Computed values

formula  symmetry  system  theory  remark  result
trigonal Ge5Si  P3m1, trigonal  Ga_Ge (site 7 of 10), dopant: Ga, 2.5%  PBEsol  doubtful  net spin moment of the cell 0.161 μB; largest spin moment on one atom 0.007 μB
monoclinic Ge2ScBiSeTe4  Cm, monoclinic  -  r²SCAN+rVV10  doubtful: the cell and its end members may not have kept one structure  energy of mixing from Ge2Bi2SeTe4 and Ge2Sc2SeTe4 in the Cm structure 12.21 meV/atom
orthorhombic Si2CN4  Aea2, orthorhombic  -  PBEsol  -  volume 13.4 Å³/atom
rhombohedral Al2LuYO6  R32, rhombohedral  -  PBEsol  -  density 6.948 g/cm³; mean distance to the nearest neighbour 1.944 Å; lattice constant a 5.231 Å; lattice constant c 12.52 Å; mean distance from Y to its 3 nearest neighbours 2.212 Å; mean distance from Lu to its 3 nearest neighbours 2.165 Å
cubic Cd3ZnTe4  P-43m, cubic  -  HSE06  -  theoretical band gap 1.76 eV
rhombohedral AlScN2  R3m, rhombohedral  -  PBE0  -  theoretical widest gap near the Fermi level 4.972 eV; theoretical gap between filled and empty levels 4.972 eV
Janus PtSSe  P3m1, trigonal  S_Se×, 27-atom simulation cell, with respect to the elemental phases  PBE+D3(BJ)  -  formation energy -0.13 eV
Bi2Sb2Se3TeS2  Pm  sheet, 2 layers  LDA  -  theoretical band gap 0.34 eV